1. Ga1 I3, nanosheet, on the lattice of InI3: DFT (LDA) ionization potential 6.42 eV
2. GeSb2Te4, sheet: rev-vdW-DF2 (remark: doubtful) ionization potential 5.31 eV